Computed values

InGaZnO4 (amorphous, quench rate = 270 K/ps), In atom (bonded to 6 O; to 5 O without the defect; 3.28 Å from the defect) at interstitial H (charge -1; as a hydroxyl; nearest metals Zn at 2.6 Å, Zn at 2.7 Å, Zn at 2.8 Å, In at 2.9 Å and In at 3.3 Å) by HSE06 on r²SCAN geometries (remark: such values missed their lab check, which had only other elements; a learned potential made the glass; metals trap two of the electrons, and in HSE06 such forms are almost never as stable as charge +1; includes a lasting rearrangement of the glass) → quadrupole coupling constant C_Q of ¹¹⁵In 175 MHz
monoclinic ZrO2(-111), hydroxylated (4.5 bridging OH per nm²), reaction [C5H7O2]* + Ru(tmm)(CO)3 → [C5H7O2]Ru(tmm)(CO)2* + CO (Ru(tmm)(CO)3 = tricarbonyl(trimethylenemethane)ruthenium) at a full inhibitor layer of acetylacetone (enol) (bound by Hacac + OH* → C5H7O2* + H2O; 3.0 per nm²), 1.33 nm² of surface per supercell by HSE06-D3(BJ)//r²SCAN+rVV10 (remark: not checked against measurements; from a constrained structure, not a true saddle) → transition-state energy referenced to the reactants at infinite separation 4.67 eV, surface reaction barrier starting from the adsorbed state 5.17 eV
product complex of the gas-phase ligand exchange Ir(EtCp)(cod) + Al(CH3)3 → Ir(CH3)(cod) + Al(EtCp)(CH3)2, singlet; cod: 1,5-cyclooctadiene by r²SCAN-D4//ωB97X-D3(BJ) (remark: not checked against measurements) → relative enthalpy ΔH at 298 K (isolated reactants taken as zero) -9.2 kJ mol⁻¹
amorphous Si3N4 with 4.3 F and 4.3 NH per nm², etch step (*N)SiF3 + HF(g) + HF(g) → *NH + HF(g) + SiF4(g) (HF breaking the last Si-N back bond, with a second HF as the proton's relay; once the site has reacted with 2 HF), at the Si that starts bonded to F at 1.57, F at 1.57, F at 1.58 and N at 1.68 Å, whose 1.68 Å bond breaks, 1.16 nm² cell by r²SCAN+rVV10 (remark: its edge-sharing tetrahedra may be unusually reactive; one patch of a glass that a learned potential made; one site of one small amorphous model; the reference surface relaxed to a lower form; the surface is metastable, as it has a lower form) → d(N–H) of the new bond in the product 1.01 angstrom
bixbyite In2O3 (Ia-3), B at the In position, In site symmetry C2, defect charge 0, B off-site (interstitial + vacancy type), N_def = 1e20 cm^-3 by r²SCAN + T-matrix and Boltzmann transport (remark: this method missed its lab check) → phonon thermal conductivity kph at 300 K for a Casimir length of 20 nm 3.03 W m-1 K-1, phonon thermal conductivity kph at 300 K for a Casimir length of 100 nm 4.47 W m-1 K-1, phonon thermal conductivity kph at 300 K for a Casimir length of 1000 nm 7.07 W m-1 K-1
bare anatase TiO2(101), ordered monolayer of the thiol C12H10S (R-SH → RS* + H*, R = biphenyl-4-yl, H* on a surface anion), 5.17 molecules per nm², 2 per cell by optB88-vdW on rev-vdW-DF2 geometries (remark: this kind of calculation missed its lab check; such changes were mostly too negative) → coating-induced vacuum level shift without band bending -1.12 eV
ferroelectric LiNbO3 (R3c), In on Li's site by DFT (r2SCAN) → dNN(In–O) at q = +2 2.07 angstrom, In off-site displacement, q = +2 0.11 angstrom
InP, Se at the P position, best-case growth conditions for incorporation, μ_Se = -1.31 eV and μ_P = -0.71 eV with the elemental standard states as zero by r²SCAN+rVV10 with HSE06 band edges + a hydrogenic model with r²SCAN's band mass (remark: not checked against measurements) → formation energy at the VBM for charge state 0 0.61 eV
bare W(110) versus amorphous Si3N4 with 4.3 NH2 and 4.3 NH per nm², initial uptake of bis(ethylbenzene)molybdenum after the inhibitor bis(dimethylamino)dimethylsilane (100 Pa; a full layer wherever it stays), precursor at 10 Pa by transition-state theory on r²SCAN+rVV10 (no better than guessing on published processes) (remark: this method missed its lab check on sticking probabilities; first steps on ideal surfaces, not a film's selectivity; one patch of a glass that a learned potential made; the slab has a lower form; this approach missed its lab check on selectivity; uptake on Si3N4 is rough; uptake on W(110) is rough) → log10 of the uptake rate ratio of W(110) to Si3N4 at 150 °C 8.3, log10 of the uptake rate ratio of W(110) to Si3N4 at 250 °C 6.8, log10 of the uptake rate ratio of W(110) to Si3N4 at 350 °C 5.7
gaseous MoH(C2H5)Cp2 by ωB97X-D3(BJ) → molecular dipole moment 1.76 D
gas-phase abstraction Ru(cymene)(tmm) + CH3 → Ru(cyclo[C(C(CH3)2)CHCHC(CH3)CHCH])(tmm) + CH4, cymene: p-cymene, tmm: trimethylenemethane by PW6B95-D3(BJ)//ωB97X-D3(BJ) (remark: the same calculation in ωB97M-V missed its lab check on transition metals' reaction enthalpies) → heat of reaction ΔH at 298 K -85.5 kJ mol⁻¹
2×1-reconstructed Si(001) with rebonded SB steps, otherwise H-terminated, reaction Si2H6(g) → SiH3* + SiH3* (dissociative adsorption) at the two atoms of the upper terrace's last dimer (bare Si and bare Si), slab model with a 4.73 nm² lateral cell by r²SCAN+rVV10 → ΔZPE‡ (transition state minus adsorbed state) -0.05 eV, change in the transition-state energy on including ZPE, versus separated reactants -0.03 eV, zero-point vibrational contribution to ΔE_ads in the pre-reaction state 0.02 eV, ΔE_ZPE of the product state, referenced to the separated reactants 0.04 eV
formation of the F⁺ fragment ion from gaseous TiF3Cl⁺ by neutral loss of TiF2Cl by ωB97M-V//ωB97X-D3(BJ) (remark: not checked against measurements) → E_diss at 0 K 10.81 eV
AlN(0001), with NH2 on three in four of the top Al atoms and NH3 on the rest, after replacing 3.0 NH2 per nm² by Cl, reaction NH2(surface) + HCl(g) → Cl(surface) + NH3(g), 1.00 nm² cell by RPBE//r²SCAN+rVV10 (remark: not checked against measurements; the polar slab has an unscreened field) → ΔEr averaged over coverage from 0 to this value -0.94 eV, mean ΔE_rxn from 1.0 nm⁻² up to this coverage -0.87 eV
the reaction Rh(cyclo[CH2CH2CHCHCH2CHCHCH])(EtCp)* → Rh(EtCp)* + cyclo[CH2CH2CHCHCH2CHCHCH]* on Rh(111) by harmonic transition-state theory on RPBE//rev-vdW-DF2 (remark: DFT didn't follow the whole path) → lg(k_fwd/s⁻¹) at 200 °C 0.1, lg(k_fwd/s⁻¹) at 300 °C 2.3, lg(k_fwd/s⁻¹) at 400 °C 3.9, log10 of the reverse reaction rate per site in s⁻¹ at unit coverages and 300 °C -5.5
surface reaction NCCN_ads → CCN_ads + N_ads on single-crystal Ru(0001) by harmonic transition-state theory on optB88-vdW//rev-vdW-DF2 (remark: the same calculation in rev-vdW-DF2 missed its lab check on barriers) → lg(k_fwd/s⁻¹) at 200 °C 8.1, lg(k_fwd/s⁻¹) at 300 °C 8.9, lg(k_fwd/s⁻¹) at 400 °C 9.5, log10 of the reverse reaction rate per site in s⁻¹ at unit coverages and 300 °C -3.4